* RhAsTe (Pmn21), species: As: r²SCAN+rVV10 energy required to release solid arsenic 0.83 eV per As atom, weight loss as arsenic in the first decomposition step 18.4 %